## KPtIn3 [Pnma], (101) surface
r2SCAN results
remark: on (101), next to K and Pt
E_ads(dissociated H2, adjacent fragments, r2SCAN): -0.04 eV

## Ba5Ge2N6 [C2/c]
HSE06 results
net magnetic moment μ: 0.00 μB per atom